Task: estimate the PBEsol result for wurtzite zinc oxide [P6₃mc] (-2.4% biaxial (0001) strain at constant perpendicular cell length).
Answer: total energy per atom referenced to zero strain 16.89 meV atom⁻¹ and average in-plane normal stress (+ tensile, − compressive) -8.574 GPa

Task: estimate the r2SCAN result for SrHgO₂ [R3̄m] ((0001) in-plane biaxial strain of +0.75%).
Answer: total energy per atom referenced to zero strain 0.442 meV atom⁻¹ and average in-plane normal stress (+ tensile, − compressive) 0.647 GPa

Q: What does Tersoff (force field) give for GeSi₃ [P4̄m2] ((001) in-plane biaxial strain of -2.4%)?
A: The total energy per atom referenced to zero strain is 11.18 meV atom⁻¹ and the average in-plane normal stress (+ tensile, − compressive) is -3.659 GPa.

Q: What does CHGNet 0.3.0 (machine-learned potential) give for rutile germanium dioxide [P4₂/mnm] ((001) in-plane biaxial strain of -3.6%)?
A: The total energy per atom referenced to zero strain is 25.75 meV atom⁻¹ and the average in-plane normal stress (+ tensile, − compressive) is -11.61 GPa.

Q: What does PET-OMAD-S (machine-learned potential) give for GaBP₂ [R3m] (+3.6% [0001]/[11̄00] shear strain)?
A: The total energy per atom referenced to zero strain is 3.572 meV atom⁻¹ and the shear stress τ is 2.028 GPa.

Q: What does PET-MAD-S 1.6 (machine-learned potential) give for Ga2AlAs3 [I-4m2] (+1.5% uniaxial strain along [100])?
A: The total energy per atom referenced to zero strain is 1.681 meV atom⁻¹ and the uniaxial tensile stress (negative in compression) is 1.550 GPa.

Task: estimate the r2SCAN result for YSeH [P6̄m2] (under uniaxial strain of +2.4% in the [112̄0] direction, other dimensions fixed).
Answer: total energy per atom referenced to zero strain 4.946 meV atom⁻¹ and uniaxial tensile stress (negative in compression) 3.951 GPa

Q: What does PBEsol give for rock-salt lithium chloride ((110) in-plane biaxial strain of +3%)?
A: The total energy per atom referenced to zero strain is 6.051 meV atom⁻¹ and the average in-plane normal stress (+ tensile, − compressive) is 2.062 GPa.